DFT results

C2H5LiO2 (Pbca) | r2SCAN+rVV10 | C44: 10.0 GPa | C55: 4.3 GPa | C66: 12.0 GPa
triclinic C26H28Cl2CuN4O8 (P-1, No. 2) | r2SCAN+rVV10 shifted to the HSE06 gap | long-wavelength refractive index: 1.72 | high-frequency dielectric constant ε∞: 2.97 | n(589 nm): 1.75 | double refraction at long wavelengths: 0.240 | birefringence (λ = 589 nm): 0.264 | Abbe number Vd: 31
1T-IrTe2 | r2SCAN+rVV10 | wavelength at the reflectance minimum: 590 nm | reflectance at the local minimum of the reflection spectrum: 42 %
MgP4O6Cl10 (P-1) | r2SCAN+rVV10 | C44: 5.0 GPa | C55: 3.3 GPa | C66: 4.8 GPa | C14: 0.5 GPa | C15: 1.3 GPa | C16: -4.1 GPa
RuBrCl3 (C2/m) | HSE06 | calculated band gap: 1.92 eV
monoclinic Li2MgRuO4 (P2/m, No. 10) | r2SCAN | heat of formation: -2.02 eV/atom
orthorhombic Na2SnHBr5 (Cmc2_1, No. 36) | r2SCAN+rVV10 | average Bader charge of Na: 0.89 e | average Bader charge of Sn: 1.18 e | average Bader charge of H: 0.21 e | average Bader charge of Br: -0.63 e
triclinic Pd2Au3Zn (P-1, No. 2) | r2SCAN | calculated band gap including spin-orbit coupling: 0.00 eV
monoclinic PdPtAu2Sn6 (P2_1/c, No. 14) | r2SCAN | electric field gradient Vzz at Pd: 2.18 ×10²¹ V/m² | asymmetry parameter η of the Pd EFG tensor: 0.67 | Pd NQCC (absolute value): 34.7 MHz | max. NQR freq. (Pd): 9.71 MHz
orthorhombic Ti4TaPd3 (Pmmm, No. 47) | r2SCAN | 3d orbital population per Ti atom (occupied states): 2.8 | band center ε_3d − EF of occupied Ti states: -1.72 eV | 5d orbital population per Ta atom (occupied states): 4.2 | band center ε_5d − EF of occupied Ta states: -1.61 eV | 4d orbital population per Pd atom (occupied states): 9.2 | band center ε_4d − EF of occupied Pd states: -3.96 eV
monoclinic Ca2P6O17 (P2_1, No. 4) | r2SCAN+SOC | spin splitting of the valence band: 0.00 meV | conduction-band spin splitting: 0.00 meV
YMn9Si4 (I4/mcm) | r2SCAN | Fermi-level DOS projected onto Y 4d orbitals (per eV per Y atom): 0.52 | Fermi-level DOS projected onto Mn 3d orbitals (per eV per Mn atom): 0.64 | Fermi-level DOS projected onto Si 3p orbitals (per eV per Si atom): 0.20
monoclinic Cs3CeAc2O6 (C2/m, No. 12) | r2SCAN+U | heat of formation: -2.83 eV/atom
monoclinic Zr4SnTe5 (C2/m, No. 12) | r2SCAN+rVV10 | interband imaginary permittivity ε″ at 3 eV: 9.2 | interband imaginary permittivity ε″ at 5 eV: 8.6
rhombohedral Y3Co8Al (R3m, No. 160) | r2SCAN | net spin moment: 0.88 μ_B/atom
rhombohedral BaPd2AgIn4 (R-3m, No. 166) | r2SCAN | wavelength at the reflectance minimum: 460 nm | reflectance at the local minimum of the reflection spectrum: 42 %
monoclinic BiPaS3 (P2_1/m, No. 11) | HSE06 | calculated band gap: 0.43 eV
CsTl2SF (P21/m) | r2SCAN+rVV10 | S NQCC (absolute value): 4.93 MHz | max. NQR freq. (S): 2.61 MHz | electric field gradient Vzz at F: 4.29 ×10²¹ V/m² | asymmetry parameter η of the F EFG tensor: 0.08
hexagonal La2PtSi3 (P6/mmm, No. 191) | r2SCAN | volume: 22.0 Å³/atom
orthorhombic Ni3Ir (Pnma, No. 62) | r2SCAN | plasma frequency: 3.60 eV | rms Fermi velocity ⟨v_F²⟩^(1/2): 2.51 ×10⁵ m/s | ρ0λ product: 12.0 ×10⁻¹⁶ Ω m² | lowest plasma frequency ωp: 2.97 eV | largest principal value of ωp: 4.52 eV | resistivity × MFP along the best axis: 8.79 ×10⁻¹⁶ Ω m²
orthorhombic Rb3MoO4 (Pmn2_1, No. 31) | r2SCAN+U+rVV10 | Mo–O nearest-neighbor distance: 1.83 Å | Rb–O nearest-neighbor distance: 2.69 Å
cubic Ti2FeRh (Fm-3m, No. 225) | r2SCAN | average Bader volume per Ti atom: 9.7 Å^3 | average Bader volume per Fe atom: 15.8 Å^3 | average Bader volume per Rh atom: 21.3 Å^3
monoclinic Cs2Sc2TiSe6 (C2/m, No. 12) | r2SCAN+rVV10 | Ti–Se nearest-neighbor distance: 2.59 Å | Sc–Se nearest-neighbor distance: 2.70 Å | Cs–Se nearest-neighbor distance: 3.51 Å
hexagonal Y(OH)3 (P6_3/m, No. 176) | r2SCAN | bulk modulus B0: 82 GPa